DFT results

Q: What does PBEsol give for a substitutional bismuth impurity at the silicon site in tantalum disilicide in P3₂12 (1 in 18)?
A: The mean density of states in a window of roughly ±0.4 eV centred on EF is 0.310 states/eV per atom.

Task: estimate the PBEsol result for Au₅Sb₃ in Pmm2 (remark: doubtful).
Answer: mean density of states in a window of roughly ±0.4 eV centred on EF 0.347 states/eV per atom